PBEsol predicts that HfTi3O8 (Cmmm) (-0.75% biaxial strain in the (010) plane) has a longest distance from O to its first shell of neighbours of 2.061 Å and a strain normal to the (010) plane of 0.251 %.